Computed values

1. SiO2 on Si0.5Ge0.5(001) with the in-plane lattice parameter of the Si0.5Ge0.5 fixed to that of Si, Si dangling bond (backed by two Si and one Ge, a centre of the Pb family) near the interface, 0.9 Å into the Si0.5Ge0.5 from interface 1, total charge 0, reaction: Si-H + HF → Si-F + H2: r2SCAN+rVV10 (remark: one path at one site in one model; not checked against measurements) E_a (forward) 1.51 eV